First-principles data

CuBaSiTe3 in Pc, neutral V_{Te} center; r2SCAN; change of the net moment by a vacancy: 0.00 μB